First-principles data

With r2SCAN shifted to the HSE06 gap, we obtain for K2Zn(SeO4)2·6H2O (space group P21/c) an onset of direct absorption at 1 per μm of 6.93 eV, a calculated onset above band gap of 0.87 eV, an onset of direct absorption at 10 per μm of 7.39 eV, a direct absorption at 589 nm of 0.00 per μm and an efficiency of an ideal solar cell 0.5 μm thick by direct absorption of 0.0 %.